| Compound | Case | Method | Shortest Hf–O bond length [Å] | Maximum Hf–O bond length [Å] | Hf–F bond length to the adsorbate [Å] |
|---|---|---|---|---|---|
| clean monoclinic HfO2(-111) surface | surface Hf atom (bonded to 6 O, and to F of the adsorbate; 1.2 Å below the adsorbate-free surface's top heavy atom) beside intact adsorbed SF6, θ = 0.76 nm⁻² | r2SCAN+rVV10 | 2.01 | 2.23 | 2.63 |